Calculated properties

When the reaction O-H* + Hf(NMe2)4 → O-Hf(NMe2)3* + HNMe2 (Hf(NMe2)4 = tetrakis(dimethylamido)hafnium) at a full inhibitor layer of 1,2-ethanedithiol (bound by ethanedithiol + OH* → C2H5S2* + H2O; 3.3 per nm²), less one molecule per cell, on amorphous HfO2 film surface with an areal OH density of 6.7/nm² (1.19 nm² supercell, gas pressure 10 Pa) is calculated with transition-state theory on optB88-vdW//r²SCAN+rVV10 (remark: not checked against measurements; from a constrained structure, not a true saddle; one patch of a glass that a learned potential made; with estimated vibrations), the log10 of the net rate per site in s⁻¹, ignoring competing reactions (150 °C) is 4.1, the log10 of the net rate per site in s⁻¹, ignoring competing reactions (250 °C) is 4.1 and the log10 of the net rate per site in s⁻¹, ignoring competing reactions (350 °C) is 4.0.

We ran transition-state theory on rev-vdW-DF2//r²SCAN+rVV10 on the reaction Mo(CO)3(cht·H)* + H2 → MoH(CO)3(cht·H)* + H* (with that H on an atom that held the fragment) on methylated amorphous SiO2 (a model of SiOCH), with 2.8 Si-CH3 and 1.4 OH per nm², carrying the product of O-H* + Mo(cht)(CO)3 → O-Mo(CO)3(cht·H)* (1.45 nm² supercell, gas pressure 10 Pa) (remark: not checked against measurements; a by-product's leaving isn't counted; a higher saddle may lie on the way; a product has no bond to the surface, and might desorb; one patch of a glass that a learned potential made; other bonds change too; the precursor's own reaction is doubtful; the product can fall back, so it assumes a further step that takes 1 s; the slab may have a lower form; with estimated vibrations) and found that its log10 of the net rate per site in s⁻¹, ignoring competing reactions (150 °C) is -15.4, its log10 of the net rate per site in s⁻¹, ignoring competing reactions (250 °C) is -14.7, its log10 of the net rate per site in s⁻¹, ignoring competing reactions (350 °C) is -14.3 and its log10 of the net rate per site in s⁻¹, ignoring competing reactions (450 °C) is -14.0.

We ran transition-state theory on r²SCAN+rVV10 on the reaction [C2H3O2]* + Ru(cymene)(chd) → [C2H3O2]Ru(cymene)* + chd (Ru(cymene)(chd) = (1,3-cyclohexadiene)(p-cymene)ruthenium) at a full inhibitor layer of acetic acid (bound by AcOH → C2H3O2* + ½ H2; 5.6 per nm²), less one molecule per cell, on clean TiN (100) facet (1.78 nm² supercell, gas pressure 10 Pa) (remark: not checked against measurements; a higher saddle may lie on the way; a spectator ligand has slipped on or left its metal; from a constrained structure, not a true saddle; with estimated vibrations) and found that its log10 of the net rate per site in s⁻¹, ignoring competing reactions (150 °C) is -35.5, its log10 of the net rate per site in s⁻¹, ignoring competing reactions (250 °C) is -29.2 and its log10 of the net rate per site in s⁻¹, ignoring competing reactions (350 °C) is -24.9.

We ran transition-state theory on optB88-vdW//r²SCAN+rVV10 on the reaction Hf(NEtMe)4 → C12H31HfN4* + H* (by C-H scission; Hf(NEtMe)4 = tetrakis(ethylmethylamido)hafnium) at a full inhibitor layer of aniline (bound by aniline → C6H6N* + ½ H2; 2.7 per nm²), less one molecule per cell, on clean (110) surface of tungsten (1.48 nm² supercell, gas pressure 10 Pa) (remark: not checked against measurements; an unconfirmed saddle; assumes that the H is carried off; with estimated vibrations) and found that its log10 of the net rate per site in s⁻¹, ignoring competing reactions (150 °C) is 3.1, its log10 of the net rate per site in s⁻¹, ignoring competing reactions (250 °C) is 1.2 and its log10 of the net rate per site in s⁻¹, ignoring competing reactions (350 °C) is -0.1.

When the reaction Ru(tmm)(CO)3 → Ru(tmm)(CO)2* + CO* (Ru(tmm)(CO)3 = tricarbonyl(trimethylenemethane)ruthenium) at a full inhibitor layer of 1,2-ethanedithiol (bound by ethanedithiol → C2H5S2* + ½ H2; 3.2 per nm²) on clean (0001) surface of ruthenium (1.57 nm² supercell, gas pressure 10 Pa) is calculated with transition-state theory on rev-vdW-DF2//r²SCAN+rVV10 (remark: not checked against measurements; from a constrained structure, not a true saddle; the inhibitors move aside, over an unknown barrier; the product can fall back, so it assumes a further step that takes 1 s; the top may be a constrained point on the way into the layer; with estimated vibrations), the log10 of the net rate per site in s⁻¹, ignoring competing reactions (150 °C) is -1.5, the log10 of the net rate per site in s⁻¹, ignoring competing reactions (250 °C) is -3.9 and the log10 of the net rate per site in s⁻¹, ignoring competing reactions (350 °C) is -5.5.

When the reaction Hf(NMe2)4 → HfC6H18N3* + C2H6N* (Hf(NMe2)4 = tetrakis(dimethylamido)hafnium) at a full inhibitor layer of butanethiol (bound by BuSH → C4H9S* + ½ H2; 5.0 per nm²) on (110) face of molybdenum with a half monolayer of atomic oxygen adsorbed in threefold hollow positions (2×1 periodicity) (1.82 nm² supercell, gas pressure 10 Pa) is calculated with transition-state theory on rev-vdW-DF2//r²SCAN+rVV10 (remark: not checked against measurements; from a constrained structure, not a true saddle; the final products' energy is unknown; the inhibitors move aside, over an unknown barrier; with estimated vibrations), the log10 of the net rate per site in s⁻¹, ignoring competing reactions (150 °C) is -78.1, the log10 of the net rate per site in s⁻¹, ignoring competing reactions (250 °C) is -64.6 and the log10 of the net rate per site in s⁻¹, ignoring competing reactions (350 °C) is -55.4.

When the reaction Ru(C6H6)(chd) → C12H13Ru* + H* (by C-H scission; Ru(C6H6)(chd) = (benzene)(1,3-cyclohexadiene)ruthenium) at a full inhibitor layer of aniline (bound by aniline → C6H6N* + ½ H2; 5.4 per nm²) on bare Cu(111) (1.48 nm² cell, gas at 10 Pa) is calculated with transition-state theory on r²SCAN+rVV10 (remark: not checked against measurements; a surface atom is drawn up, over an unknown barrier; from a constrained structure, not a true saddle; the final products' energy is unknown; with estimated vibrations), the log10 of the net rate per site in s⁻¹, ignoring competing reactions (150 °C) is -35.2, the log10 of the net rate per site in s⁻¹, ignoring competing reactions (250 °C) is -28.6 and the log10 of the net rate per site in s⁻¹, ignoring competing reactions (350 °C) is -24.1.